Simulation summary

gas-phase dissociative electron attachment e⁻ + Ti(C5Me5)(OMe) → Ti(OMe) + C5Me5⁻
functional: ωB97M-V//ωB97X-D3(BJ)
remark: not checked against measurements; a ground state's spin is unsure
thermodynamic threshold energy at 0 K: 3.06 eV

gas-phase ion-pair formation e⁻ + ZnMeEt → ZnMe⁻ + C2H5⁺ + e⁻
functional: ωB97M-V//ωB97X-D3(BJ)
remark: not checked against measurements
thermodynamic threshold energy at 0 K: 10.07 eV